{"compound": "Ta6Sr3Si4O26", "space_group": "P-62m", "method": "r²SCAN", "net magnetic moment [μB/atom]": 0.0}
{"compound": "W4TiZr (311) surface", "space_group": "F-43m", "method": "r²SCAN", "surface energy [J/m2]": 3.1}